| Crystal | Space group | Case | Theory | Remark | Result |
|---|---|---|---|---|---|
| R-type (parallel) bilayer GaSe sliding from the AbbA BccB state to the AbbA CaaC state | - | 2 GPa out-of-plane compression, bottom-to-top site notation, anions capitalized | rev-vdW-DF2 | not checked against measurements | lattice constant (fixed at the lone layer's) 3.783 Å; change in the electrostatic potential step (vacuum above minus below) 81.5 mV; switchable 2D polarization (half the magnitude of the change in the vertical dipole per area) 0.361 pC/m; 2D elastic constant C11 of one layer 72.4 N/m; 2D elastic constant C12 of one layer 16.2 N/m |
| Si3Ti5 | #193 | Y_Si defect, chemical-potential range limited by precipitation of the pure elements or by vacancies forming spontaneously, without other compounds as competing phases | optB86b-vdW on r2SCAN geometries | not checked against measurements | solution energy (Ti-rich, Y from bulk Y) 2.99 eV; solution energy (Si-rich, Y from bulk Y) 5.06 eV |
| adsorbate-free (111) surface of CoSi2 with Si/Co/Si as its top three atomic layers | - | surface Si atom (bonded to 3 Co and Si, and to Ni of the adsorbate; 0.1 Å above the adsorbate-free surface's top heavy atom) beside intact adsorbed NiCp2, coverage 0.91 × 10¹⁴ cm⁻² | PBEsol ΔSCF on r2SCAN+rVV10 geometries | its lab check passed, but had no case like this; partly dissociated, with a bond stretched by over 18% | core-level Si 2p3/2 binding energy (from the Fermi level, calibrated to one measured line) 99.12 eV; core-level Si 2p3/2 binding-energy shift (relative to the substrate's own line) -0.46 eV |
| AlNi | #221 | He_i defect, lowest-energy site, He coordinated by 1 Ni and 1 Al | DFT-r2SCAN | - | Bader charge of He -0.18 e; Bader volume of He 4.0 Å³ |